Compound, Space group, Case, Method, Remark, Result
anatase TiO2 with 1 Gd for Ti and 1 interstitial H in 8 formula units, -, "lowest arrangement found, stress-free, space group P1, the ideal anatase cell's axes a ≤ b", r2SCAN+rVV10, not checked against measurements, "a-axis lattice constant 3.760 Å; unit cell parameter b 3.781 Å; cell length c 10.196 Å; formula-unit volume 36.22 Å^3; largest deviation of α, β or γ from 90° 1.3 °"
gas-phase reaction SnCl3(OH) → SnCl2(OH) + Cl, -, -, CCSD(T)//PBE0-D3(BJ), -, BDE at 298 K 350.8 kJ mol⁻¹
reaction AlH3(N(CH3)3)* → AlH3* + N(CH3)3* on Al/Sc-terminated Al3Sc(111) precovered with 10.3 Sc per nm², -, 1.16 nm² surface supercell, optB88-vdW//rev-vdW-DF2, the same calculation in rev-vdW-DF2 missed its lab check on clean surfaces' barriers; further bonds break past the saddle, "apparent activation barrier, referenced to the gas-phase reactant -2.18 eV"
gaseous Sb(NH2), -, name: amidoantimony, ωB97M-V//ωB97X-D3(BJ), a ground state's spin is unsure, Sb 5p component of the MO emptied upon vertical ionization 81 %; N 2p component of the MO emptied upon vertical ionization 17 %; r.m.s. radius of the orbital that loses an electron on vertical ionisation 1.8 Å
amorphous SiO2 with 4.1×10¹⁴ OH/cm², -, "reaction WF6 → WF5* + F* at a full inhibitor layer of acetic acid (bound by AcOH + OH* → C2H3O2* + H2O; 3.4 per nm²), less one molecule per cell,, 1.45 nm² surface unit cell", ωB97M-V//r2SCAN+rVV10, not checked against measurements; one patch of a glass that a learned potential made; the slab has a lower form, "E_TS relative to the separated reactants 0.90 eV; transition-state energy relative to the adsorbed state 1.28 eV; transition-state energy difference between the inhibited and uninhibited surfaces (inhibited − uninhibited, each at its best site) 0.57 eV; ΔE_rxn (separated reactants → adsorbed products) -0.15 eV"
amorphous Ga-Zn oxide (Ga:Zn = 5:1), -, "O atom (bonded to 2 Ga; 3.90 Å from the defect) at an O vacancy holding two H (charge 0; as two H on metals; the missing O was bonded to 2 Ga and 2 Zn; nearest metals Zn at 1.8 Å, Ga at 2.0 Å, Ga at 2.1 Å, Zn at 2.3 Å and Ga at 3.3 Å)", r2SCAN, not checked against measurements; a learned potential made the glass; with the core hole its sign may differ, "initial-state oxygen 1s core-electron binding energy minus its mean value in the film without defects -1.04 eV; ΔE_B(O 1s, initial state) with respect to the same site in the defect-free cell 0.04 eV"
gaseous VBr3, -, -, PBE0-D3(BJ), -, electric dipole moment 0.62 D; highest occupied molecular orbital (HOMO) energy -7.67 eV; calculated HOMO-LUMO energy gap 3.67 eV; ZPE 7.1 kJ mol⁻¹; S°(298 K) 371 J/(mol K); strongest IR band position (harmonic) 358 1/cm
the reaction Al(hfac)(CH3)* → Al(CH3)* + hfac* on Rh(111), -, hfac: hexafluoroacetylacetonate, r2SCAN+rVV10//rev-vdW-DF2, the same calculation in rev-vdW-DF2 missed its lab check; the slab's lower magnetic state isn't used, activation energy from the adsorbed reactant 1.37 eV
free pair of neutral barium and lead atoms, -, "lowest state found, φ defined by V(r) = (Z_1Z_2e²/4πε_0r)φ(r)", scalar-relativistic r2SCAN, "not checked against measurements; lacks spin-orbit coupling, which matters here", screening function at r = 2 Å 0.000255; screening function at r = 2.2 Å 0.000110; screening function at r = 2.4 Å 3.13e-05; screening function at r = 2.6 Å -1.96e-05; screening function at r = 2.8 Å -4.98e-05
"indium zinc oxide (amorphous, 1 In per 3 Zn)", -, "Zn atom (neighbours O at 1.93, 1.98 and 2.00 Å; H at 1.69 Å; nearest metal Zn at 2.83 Å; 1.69 Å from the defect) at an O vacancy holding one H (charge +1; as H on metal; the missing O was bonded to 1 In and 3 Zn; nearest metals Zn at 1.9 Å, Zn at 2.0 Å, In at 2.3 Å, Zn at 2.4 Å and Zn at 3.1 Å)", HSE06 ΔSCF on r2SCAN geometries, "not checked against measurements; a learned potential made the glass; without the cell's charged background, about 0.2 eV higher per unit of positive charge", Zn 2p BE shift vs. mean Zn BE of the defect-free film 0.59 eV
gas-phase reaction Lu(OtBu)3 → Lu(OtBu)2 + OtBu, -, -, PBE0-D3(BJ), not checked against measurements, "BDE at 298 K 429.3 kJ mol⁻¹; reaction entropy change at 298 K, 1 bar 161 J/(mol K)"
"NH2/NH-terminated β-Si3N4(0001) (6.0 NH2 nm⁻², 6.0 NH nm⁻²)", -, "band of the symmetric C-H stretch of CH3 bonded to Si (2 modes per cell) at the reacting site after the step N-H* + SiMe3Cl → N-SiMe2Cl* + CH4, 1.5 nm² supercell", HSE06-D3(BJ), such values missed their lab check in r2SCAN+rVV10; the product may have lower forms, intensity-weighted ⟨ν̃_harm⟩ 3043 1/cm
amorphous TiO2 with 4.1 OH per nm², -, "reaction [C5H5N]H* + Ru(EtCp)2 → [C5H5N]Ru(EtCp)* + EtCpH (Ru(EtCp)2 = bis(ethylcyclopentadienyl)ruthenium) at a full inhibitor layer of pyridine (bound by pyridine + H* → C5H6N*; 1.4 per nm²), less one molecule per cell,, 1.46 nm² cell", r2SCAN+rVV10, not checked against measurements; one patch of a glass that a learned potential made, E_TS relative to the separated reactants 1.07 eV; transition-state energy relative to the adsorbed state 2.07 eV; ΔE_rxn (separated reactants → adsorbed products) 0.19 eV; net reaction energy with reactants and products at infinite separation 0.72 eV
"freestanding HfO2 membrane with (100) faces and 6 cation layers, derived from the polar oIII polymorph (Pca2_1)", -, "c as the polar axis, uptake of 2 NH3 per surface in a 25 Å² cell", LDA on r2SCAN+rVV10 geometries, not checked against measurements; it may have no barrier to the lower form; sensitive to the arrangement of H; only metastable, absolute vacuum-level difference between the two surfaces 0.00 eV
Cu4 supported on 4H-SiC(0001) with one H bonded to every surface Si atom, -, lowest-energy non-flat-lying structure, r2SCAN+rVV10, "the heaped form may be barely stable, or a saddle", "shortest intracluster Cu–Cu distance 2.26 Å; shortest distance to a surface H atom 1.57 Å; total Bader charge of the cluster 0.05 e; Σm_Hirshfeld over the cluster atoms (spin only) 0.0 μ_B; metal–support adhesion energy of the whole cluster, with the free cluster held in its adsorbed shape (positive if bound) 1.40 eV"
gaseous TeEtF⁻, -, "doublet, anion of: ethylfluorotellurium", ωB97X-D3(BJ), -, Te partial atomic charge (Hirshfeld) -0.28 e; ethyl ligand charge (Hirshfeld) -0.23 e; F partial atomic charge (Hirshfeld) -0.49 e; unpaired spin population on tellurium from Hirshfeld analysis 0.76; Hirshfeld spin pop. on Et 0.05; unpaired spin population on fluorine from Hirshfeld analysis 0.18
"gallium zinc oxide (amorphous, 1 Ga per 2 Zn)", -, "Ga atom (bonded to 4 O; 2.46 Å from the defect) at interstitial H (charge +1; as a hydroxyl; nearest metals Zn at 2.3 Å, Zn at 2.4 Å, Ga at 2.5 Å, Zn at 2.5 Å and Zn at 2.6 Å)", r2SCAN, "not checked against measurements; a learned potential made the glass; without the cell's charged background, about 0.2 eV higher per unit of positive charge; with the core hole its sign may differ", "initial-state gallium 1s core-electron binding energy minus its mean value in the film without defects 0.37 eV; ΔE_B(Ga 1s, initial state) with respect to the same site in the defect-free cell 0.14 eV"
"(0001) surface of fluorinated α-Al2O3, 10.2 F atoms/nm²", -, "reaction Al* + 3 F* + 2 CO(g) → Al vacancy + AlF3(CO)2(g) at a top Al atom (originally bonded to 3 F and 3 O), 1.37 nm² cell of a rebuilt version of the surface", ωB97M-V//r2SCAN+rVV10, "not checked against measurements; the starting site has a lower form; the surface has many rebuilt forms, and lower ones may exist", overall reaction energy per atom removed 3.61 eV
gaseous FeI(CO)4, -, name: tetracarbonyliodoiron, ωB97X-D3(BJ), -, lowest CO ligand spin population (Hirshfeld) 0.00; highest CO ligand spin population (Hirshfeld) 0.02
"e + AuI2 → I + AuI+ + 2e (dissociative ionization, gas phase)", -, -, PBE0-D3(BJ)//ωB97X-D3(BJ), not checked against measurements, thermochemical reaction threshold ΔE(0 K) 11.08 eV
c-boron arsenide, -, "C substituting for B, q = +1, without phonon-carrier scattering", r2SCAN + T-matrix and Boltzmann transport, this method missed its lab check on dopants that give free carriers, critical defect concentration for a 10% drop in κ_L at 300 K 8.1e+18 cm⁻³; critical defect concentration for a 50% drop in κ_L at 300 K 8.8e+19 cm⁻³
gas-phase dissociative ionization e⁻ + NsBu2 → CH3CH2CHNCH(CH3)CH2CH3⁺ + CH3 + 2 e⁻, -, parent molecule: di-sec-butylaminyl radical, ωB97M-V//ωB97X-D3(BJ), not checked against measurements, thermochemical reaction threshold ΔE(0 K) 9.17 eV
aqueous equilibrium [NbO(OH)4(H2O)]⁻ ⇌ [NbO2(OH)3]²⁻ + H2O + H⁺, -, -, LC-ωPBE-D3(BJ)/SMD//B3LYP-D4 with no outer waters and a literature proton hydration energy, the same calculation in ωB97M-V/SMD missed its lab check; the method's mean absolute error on like measurements is 4.1 log units, pKa value at 25 °C 16.8
H2 + clean bixbyite In2O3(111) system, -, "molecular adsorption, coverage 0.56 nm⁻²", r2SCAN+rVV10, -, E_ads (negative for stable adsorption) -0.14 eV
TiO2 in the rutile structure with Al on 1 of the Ti sites and H on 1 of the interstitial sites in 8 formula units, -, "minimum-energy arrangement among those tried, (110) film, biaxial in-plane strain = 0%, P1, ideal rutile coordinate system with a ≤ b", r2SCAN+rVV10, not checked against measurements, "a-axis lattice constant 4.521 Å; unit cell parameter b 4.637 Å; cell length c 2.942 Å; formula-unit volume 30.84 Å^3; largest deviation of α, β or γ from 90° 0.8 °"
Ag in place of one Al atom 4.0 Å below the Al-terminated Al3Ta(110) surface, -, -, r2SCAN+rVV10 on rescaled rev-vdW-DF2 geometries, the same calculation in rev-vdW-DF2 missed its lab check on pure metals, E_f(Ag_Al) with respect to solid Ag and Al 1.51 eV
Ge, Fd-3m, "in uniaxial strain normal to (110), lateral lattice held", r2SCAN, -, smallest Christoffel matrix eigenvalue ρv² over all directions at 21% tensile strain 11.3 GPa
GB self-diffusion in hcp Ru (along the (11-24)[1-100] symmetric tilt GB), -, -, PBEsol, the same calculation in r2SCAN missed its lab check, "activation enthalpy of diffusion in the [1-100] direction, including any defect formation enthalpy 3.36 eV; activation enthalpy of diffusion in the [22-4-3] direction, including any defect formation enthalpy 2.84 eV; activation energy in the easiest direction minus the bulk value -2.72 eV"
MgZn2-type Ag2K, -, after r2SCAN structural relaxation, r2SCAN + SOC, -, "ρ₀λ product along a (constant mean free path approximation) 19.5 ×10⁻¹⁶ Ω m²; resistivity–mean free path product for transport along c, constant-λ approximation 22.2 ×10⁻¹⁶ Ω m²; resistivity-mean free path product ρλ in the constant-λ approximation (from the orientationally averaged conductivity) 20.3 ×10⁻¹⁶ Ω m²"
"non-crystalline RuO2 skin on Ru(0001) carrying 3.8 OH groups per nm² (native oxide of ruthenium, modelled)", -, "reaction O-H* + Ru(tmm)(CO)3 → O-Ru(CO)3(tmm·H)* (Ru(tmm)(CO)3 = tricarbonyl(trimethylenemethane)ruthenium) at a full inhibitor layer of acetic acid (bound by AcOH + OH* → C2H3O2* + H2O; 3.8 per nm²), less one molecule per cell,, A = 1.57 nm², P = 10 Pa", transition-state theory on optB88-vdW//r2SCAN+rVV10, "not checked against measurements; its electronic state is in doubt; one patch of a glass that a learned potential made; other bonds change too; the product can fall back, so it assumes a further step that takes 1 s; the reference layer relaxed to a lower form; with estimated vibrations", "log10 of the site-normalised net rate (s⁻¹) at 150 °C, parallel reactions not considered -11.3; log10 of the site-normalised net rate (s⁻¹) at 250 °C, parallel reactions not considered -11.8; log10 of the site-normalised net rate (s⁻¹) at 350 °C, parallel reactions not considered -12.2"
gallium arsenide (GaAs), -, "defect pair of an As vacancy and a Ga vacancy, charge -1, spin 1/2, about Cs symmetry, nucleus: As with 4 Ga at 2.44 to 2.49 Å, 2.47 Å from the atom with the most spin, mean of 2 alike", HSE06, this charge is never the stable one; the isotropic part lacks core polarization; in a test radical the isotropic part was over 25% off the all-electron value, ⁷⁵As principal hyperfine coupling constant of smallest magnitude 28.0 MHz; intermediate-magnitude principal value of the ⁷⁵As hyperfine tensor 31.7 MHz; largest-magnitude principal value of the ⁷⁵As hyperfine tensor 68.8 MHz
reaction Co(acac)3(g) + 2 SiH2Cl2(g) → CoSi2(s) + 2 CH3CCH(g) + 3 CH2CO(g) + 3 CO(g) + 7/2 H2(g) + 4 HCl(g), -, acac: acetylacetonate, ωB97M-V with measured sublimation enthalpies and rev-vdW-DF2's formation energy of the solid, this method missed its lab check, ΔH(298 K) of reaction 12.33 eV